Co3HfB2 [P6/mmm, No. 191], (20-21) facet, treated as non-magnetic by r²SCAN -> surface formation energy 2.99 J/m²
Li18CaMg2Hf6Zr6N24 [C2/m] by r²SCAN -> crystal density 6.06 g/cm^3, formation energy ΔE_cp relative to the most competing phases 11 meV atom⁻¹, cohesive energy 5.29 eV per atom
YSc3C3 [P213] by HSE -> calculated direct band gap 1.16 eV, calculated fundamental gap including spin–orbit effects 1.15 eV
HfScLi2N3 [P2_1/m, No. 11] by r2SCAN, harmonic -> min. optical phonon freq. at Γ (DFT-r2SCAN, neg. if imag.) 93 cm^-1, highest q = 0 phonon frequency from the analytic part of the r2SCAN dynamical matrix 681 cm^-1, lowest phonon frequency at cell-doubling wave vectors from r2SCAN (negative values denote imaginary modes) 65 cm^-1, frequency of the leading phonon instability in r²SCAN (negative, 0 if no mode is unstable) 0 cm^-1, r²SCAN maximum phonon frequency ω_max 715 cm^-1, r2SCAN phonon frequency averaged over all modes 410 cm^-1
BiGaO4 [P2/c] by r²SCAN -> ΔH_f -1.36 eV per atom
MgNa2I2Br2 [Cmmm, No. 65] by r2SCAN+rVV10 -> rigidity modulus 11 GPa, tensile modulus 27 GPa
NbO-type rhenium mononitride, (310) facet by r²SCAN -> surface formation energy 2.05 J/m²
Bi8Lu8Na16HTe32 [C2/m, No. 12], treated as non-magnetic by r2SCAN+rVV10 -> crystal density 6.25 g/cm^3, cohesive energy 3.44 eV per atom, DOS at E_F 0.161 per eV per atom
Li3SbO6H6F2 [R-3m, No. 166] by r2SCAN+rVV10 -> net spin moment 0.00 μB per atom
TlGaO2 [Ima2] by r²SCAN -> net spin moment 0.00 μB per atom
CsNaTl6Sr12O16 [P3m1], (0001) surface by r2SCAN+rVV10 -> surface formation energy 0.14 J/m²
GeSi4As [R-3m] by r2SCAN+D4 -> formation energy ΔE_cp relative to the most competing phases 28 meV atom⁻¹
CaCu5-type Fe5Th, (30-31) facet by r²SCAN -> E_vac − E_F 3.62 eV
AlBeMgCuS4 [P2_1/c, No. 14] by HSE -> calculated band gap E_g 3.91 eV
HfCaTeO6 [Pna2_1, No. 33], (310) facet by r²SCAN -> surface formation energy 1.36 J/m²
B31 rhodium germanide by r²SCAN -> net spin moment 0.00 μB per atom
LiAl3SiB2O10 [P21] by HSE -> calculated band gap E_g 8.59 eV
BeRuZrSi [F-43m, No. 216] by GGA-PBEsol -> rigidity modulus 23 GPa, tensile modulus 65 GPa
Cu2Ba4OSe2F4 [P-4m2, No. 115] by r²SCAN -> crystal density 5.55 g/cm^3, formation energy ΔE_cp relative to the most competing phases 83 meV atom⁻¹, cohesive energy 4.83 eV per atom
Y2La4O9 [C2/m, No. 12] by r²SCAN -> crystal density 6.27 g/cm^3, formation energy ΔE_cp relative to the most competing phases 41 meV atom⁻¹, cohesive energy 7.01 eV per atom
CaHf2N3 [Fddd] by r²SCAN -> bulk modulus K 212 GPa
CuPbO2 [Imma, No. 74], ion: O, by: vacancy, directions: 3 by a search for hops corrected in HSE06 (with a learned potential, which alone relaxed some or all structures) -> O vacancy migration barrier for 3D diffusion (HSE06) 0.87 eV
sodium tetrahydroborate [P4_2/nmc, No. 137] by r2SCAN+rVV10 -> volume per atom 8.7 Å³ per atom
double perovskite InSr2SbO6, (11-2) facet by r²SCAN -> surface formation energy 1.37 J/m²
Zr11YN16 [Pm, No. 6] by r²SCAN -> calculated band gap E_g 0.00 eV
germanium(IV) sulfide [P2_1/c, No. 14], germanium-site gallium by the study of a defect (r2SCAN+rVV10, against HSE06's band edges, with one trapped carrier's self-interaction removed) -> dopant formation energy at mid-gap 0.36 eV
β-Nb2N [P-31m], dilute Y solute by r²SCAN -> enthalpy of solution of Y substituting for Nb 0.04 eV, enthalpy of solution of Y substituting for Nb at the solubility limit 1.28 eV, ΔV per Y-for-Nb substitution 6.7 Å³, E_b(Y_Nb–vacancy) -0.05 eV
tetralithium orthosilicate [Cmcm, No. 63] by r²SCAN -> rigidity modulus 60 GPa, tensile modulus 149 GPa [observed: Li4SiO4 (P21/m): Young's modulus 138 GPa (ceramic)]
CsAlAs4 [Pnma] by HSE -> calculated direct band gap 0.82 eV, calculated fundamental gap including spin–orbit effects 0.80 eV, crystal density 4.49 g/cm^3, formation energy ΔE_cp relative to the most competing phases 56 meV atom⁻¹
Ge4Se3S [P-1, No. 2] by r2SCAN+rVV10 -> rigidity modulus 21 GPa, tensile modulus 51 GPa
RuTi31Sc8N40 [P4/m, No. 83], neutral nitrogen-site vacancy, in the nitrogen-rich limit by r²SCAN -> E_f 0.68 eV
AgLa2LiO4 [P4/mmm, No. 123] by r2SCANh -> calculated band gap E_g 1.89 eV